DFT results

crystal & symmetry & case & theory & remark & result \\
\hline
epsilon-iron & - & $\mathrm{Ni_{Fe}}$, 1/36 substitution & r²SCAN+rVV10 & - & density of states within about 0.4 eV of the Fermi level 0.932 states/eV per atom; spin polarisation near the Fermi level -71.89 %; net spin moment of the cell 96.06 μB; largest spin moment on one atom 2.867 μB \\
Ta$_{2}$W$_{2}$S$_{3}$Se$_{5}$ & Pm, No. 6 & $\mathrm{V_{W}}^{×}$ (next to 1 S and 5 Se), 24-atom host supercell & TM & - & density of states within about 0.4 eV of the Fermi level 0.486 states/eV per atom \\
Ta$_{2}$WRu & Fm$\bar{3}$m, No. 225 & - & N12 & doubtful & density of states within about 0.4 eV of the Fermi level 0.469 states/eV per atom \\
Mn$_{2}$FePtNi$_{8}$ & Cm, No. 8 & - & DFT (r2SCAN) & - & density of states within about 0.4 eV of the Fermi level 0.513 states/eV per atom; spin polarisation near the Fermi level -35.47 %; largest spin moment on one atom 3.693 μB \\
Y$_{5}$Bi$_{4}$S & I4/m, No. 87 & - & DFT-PBEsol & - & density of states within about 0.4 eV of the Fermi level 0.284 states/eV per atom \\
Hf2GeSb & P63/mmc & Ga substituting for Ge, 1 in 8 & HISS & - & density of states within about 0.4 eV of the Fermi level 0.364 states/eV per atom \\
Mo$_{2}$GaC & R3m, No. 160 & $\mathrm{N_{C}}$, 1/7 substitution & DFT (r2SCAN) & - & density of states within about 0.4 eV of the Fermi level 0.568 states/eV per atom \\
Ba$_{2}$Au$_{7}$Bi & P$\bar{4}$m2, No. 115 & $\mathrm{Sb_{Bi}}$, 1/4 substitution & DFT-PBEsol & - & density of states within about 0.4 eV of the Fermi level 0.345 states/eV per atom \\
VSnO$_{2}$ & R$\bar{3}$m, No. 166 & $\mathrm{Bi_{Sn}}$, 1/7 substitution & r²SCAN+rVV10 & doubtful: the run may have ended in a false, metastable or unconverged electronic or spin state & density of states within about 0.4 eV of the Fermi level 0.445 states/eV per atom; spin polarisation near the Fermi level 73.07 %; net spin moment of the cell 13.73 μB; largest spin moment on one atom 1.676 μB \\
ZrTa$_{2}$ & Fd$\bar{3}$m, No. 227 & $\mathrm{Zr_{Ta}}^{×}$, 24-atom host supercell & hybrid DFT (HSE06) & - & density of states within about 0.4 eV of the Fermi level 1.608 states/eV per atom \\
Hf$_{2}$Zr$_{2}$NbS$_{10}$ & P$\bar{3}$m1, No. 164 & $\mathrm{Nb_{i}}^{×}$, 45-atom host supercell & rVV10 & - & density of states within about 0.4 eV of the Fermi level 0.389 states/eV per atom \\
Ti$_{2}$TaAlC$_{2}$ & P$\bar{3}$m1, No. 164 & $\mathrm{Si_{C}}$ (next to 3 Ta and 3 Ti), 1/16 substitution & DFT (r2SCAN) & - & density of states within about 0.4 eV of the Fermi level 0.327 states/eV per atom \\
MgIrP & P31m, No. 157 & $\mathrm{O_{i}}^{×}$, 27-atom host supercell & DFT (LDA) & - & density of states within about 0.4 eV of the Fermi level 0.275 states/eV per atom \\
2H-NbS2 & P63/mmc & Bi substituting for S, 1 in 16 & HSE12s & doubtful: the cells may differ in a second way, such as a distortion that only some of them made, so their differences needn't come from the stated change & density of states within about 0.4 eV of the Fermi level 0.453 states/eV per atom \\
AuIn$_{2}$ & Fm$\bar{3}$m, No. 225 & $\mathrm{Ni_{In}}$, 1/16 substitution & r²SCAN+rVV10 & - & density of states within about 0.4 eV of the Fermi level 0.404 states/eV per atom \\
Ga4Al4N5As3 & Cm & neutral Al vacancy (next to 2 N), 32-atom cell & hybrid DFT (HSE06) & - & density of states within about 0.4 eV of the Fermi level 0.129 states/eV per atom \\
L12 Fe$_{3}$Ge & - & $\mathrm{Zn_{Ge}}$, 12.5% Zn doping & DFT-PBEsol & - & density of states within about 0.4 eV of the Fermi level 0.799 states/eV per atom; spin polarisation near the Fermi level -47.99 %; net spin moment of the cell 51.6 μB; largest spin moment on one atom 2.235 μB \\
SrMoNiP$_{2}$ & I$\bar{4}$m2, No. 119 & - & TM & - & density of states within about 0.4 eV of the Fermi level 0.516 states/eV per atom \\
YFe$_{2}$GeP & I4mm, No. 107 & $\mathrm{S_{P}}$, 1/5 substitution & HSEsol & - & density of states within about 0.4 eV of the Fermi level 0.309 states/eV per atom \\
CaNbIr$_{2}$Al & I$\bar{4}$m2, No. 119 & $\mathrm{Sn_{Al}}$, 1/5 substitution & DFT (LDA) & - & density of states within about 0.4 eV of the Fermi level 0.749 states/eV per atom \\
Y$_{2}$HfN$_{3}$ & I4/mmm, No. 139 & $\mathrm{V_{Hf}}^{×}$, 30-atom host supercell & MS-PBEl & - & density of states within about 0.4 eV of the Fermi level 0.104 states/eV per atom \\
φ-AgIn2 & I4/mcm & - & hybrid DFT (HSE06) & - & density of states within about 0.4 eV of the Fermi level 0.352 states/eV per atom \\
ScMo$_{3}$Fe$_{8}$ & P3m1, No. 156 & substitutional vanadium impurity at the Mo site (next to 12 Fe and 4 Mo), 1/9 substitution & DFT-PBEsol & doubtful & density of states within about 0.4 eV of the Fermi level 1.299 states/eV per atom; spin polarisation near the Fermi level 1.51 %; net spin moment of the cell 5.974 μB; largest spin moment on one atom 1.109 μB \\
famatinite-type Cu$_{3}$AsSe$_{4}$ & - & $\mathrm{Bi_{As}}$, 1/4 substitution & rev-vdW-DF2 & - & density of states within about 0.4 eV of the Fermi level 0.530 states/eV per atom \\